With LDA, we obtain for Ti4CoCu3 (space group I4mm) a density of electronic states g(E) within roughly 0.2 eV on either side of the Fermi level of 0.824 states/eV per atom.
Calculations on a trigonal Zr-Ni-Zn-Al compound Zr₂Ni₄ZnAl(112̄0) slab (space group P3̄m1, #164) (10.1-Å-thick slab) with r²SCAN-L yield a density of electronic states g(E) within roughly 0.2 eV on either side of the Fermi level of 0.715 states/eV per atom.
With r2SCAN, we obtain for a rhombohedral Pt-Sn compound Pt₂Sn₃(101̄1) slab (space group R3̄c, #167) (5.6-Å-thick slab) a density of electronic states g(E) within roughly 0.2 eV on either side of the Fermi level of 0.437 states/eV per atom.
Calculations on a hexagonal Au-Ag-Al compound Au₃Ag₃Al₂(101̄0) slab (space group P6̄2m, #189) (6.3-Å-thick slab) with r2SCAN yield a density of electronic states g(E) within roughly 0.2 eV on either side of the Fermi level of 0.301 states/eV per atom.
Calculations on a (101̄0) surface slab of Zr-Ni-Zn compound Zr₂NiZn₃ (slab thickness of about 9 Å, indexed in the ordered cell, Zn atoms nearest the surface replaced with Ag) with BEEF-vdW yield a density of electronic states g(E) within roughly 0.2 eV on either side of the Fermi level of 0.874 states/eV per atom, a DOS spin polarization near EF of 11.23 % and a max. atomic spin moment ms of 0.440 μB.
Calculations on a cubic Y-Sc-Au-Ag compound YScAuAg(1 1 0) slab (space group F4̄3m, #216) (9.8-Å-thick slab) with HSE06 yield a density of electronic states g(E) within roughly 0.2 eV on either side of the Fermi level of 0.684 states/eV per atom.
With r²SCAN+rVV10, we obtain for the (100) surface of MgRh2Ni (space group I-4m2) (7.5 Å film) a density of electronic states g(E) within roughly 0.2 eV on either side of the Fermi level of 1.152 states/eV per atom.
Calculations on a two-dimensional (2D) nanosheet of monoclinic TaMo₂S₃Se₃ (space group Cm, #8) (2-layer) with LDA yield a density of electronic states g(E) within roughly 0.2 eV on either side of the Fermi level of 0.390 states/eV per atom.
With TM, we obtain for tetragonal zirconium tantalum niobium nitride ZrTa₂NbN₄ (space group P4mm, #99) a density of electronic states g(E) within roughly 0.2 eV on either side of the Fermi level of 0.416 states/eV per atom.
With PBEsol, we obtain for a monoclinic Sc₄CN(0 1 0) slab (space group C2/m, #12) (6.5-Å-thick slab) a density of electronic states g(E) within roughly 0.2 eV on either side of the Fermi level of 0.973 states/eV per atom.
Calculations on the (10-10) surface of Ca3Pt2In3 (space group P-62m) (6.4 Å film) with HSE06 (remark: doubtful) yield a density of electronic states g(E) within roughly 0.2 eV on either side of the Fermi level of 0.610 states/eV per atom.
With r²SCAN+rVV10, we obtain for an orthorhombic molybdenum cobalt nickel silicide Mo₃CoNi₂Si₃(1 0 0) slab (space group Imm2, #44) (3.7-Å-thick slab) a density of electronic states g(E) within roughly 0.2 eV on either side of the Fermi level of 0.793 states/eV per atom.